Calculated properties

CeCu2Si (Cmcm), (131) surface
functional: r2SCAN meta-GGA
r2SCAN energy change on adsorption of CO₂ without dissociation: -2.02 eV

Cu₂SnTh₂ (P4/mbm), (201)-oriented surface
functional: r2SCAN meta-GGA
r2SCAN energy change on adsorption of CO₂ without dissociation: -2.54 eV

Pd8AuBi2 (C2/m), (100) surface
functional: r2SCAN meta-GGA
r2SCAN energy change on adsorption of CO₂ without dissociation: -0.15 eV

fcc Ir (Fm-3m), (111) surface
functional: r2SCAN meta-GGA
r2SCAN energy change on adsorption of CO₂ without dissociation: -0.10 eV

HfNTi (Cmmm), (100)-oriented surface
functional: r2SCAN meta-GGA
r2SCAN energy change on adsorption of CO₂ without dissociation: -3.15 eV

RhSn₄Sr (Cmcm), (010)-oriented surface
functional: r2SCAN meta-GGA
r2SCAN energy change on adsorption of CO₂ without dissociation: -0.35 eV

Cu₃Er₂Si (Pmm2), (102)-oriented surface
functional: r2SCAN meta-GGA
r2SCAN energy change on adsorption of CO₂ without dissociation: -2.61 eV

HfCuGe2 (P4/nmm), (112) surface
functional: r2SCAN meta-GGA
r2SCAN energy change on adsorption of CO₂ without dissociation: -0.83 eV

As₂CuGa₃Te₂ (P4̄m2), (001)-oriented surface
functional: r2SCAN meta-GGA
r2SCAN energy change on adsorption of CO₂ without dissociation: -0.10 eV

CaCuIn₂ (Cmcm), (010)-oriented surface
functional: r2SCAN meta-GGA
r2SCAN energy change on adsorption of CO₂ without dissociation: -1.49 eV

Ga₅NiSc (P4/mmm), (112)-oriented surface
functional: r2SCAN meta-GGA
r2SCAN energy change on adsorption of CO₂ without dissociation: -0.29 eV

Pb₃Se₄Tl (Cmmm), (010)-oriented surface
functional: r2SCAN meta-GGA
r2SCAN energy change on adsorption of CO₂ without dissociation: -0.15 eV

MnP-type RhSi, (011)-oriented surface
functional: r2SCAN meta-GGA
r2SCAN energy change on adsorption of CO₂ without dissociation: -0.61 eV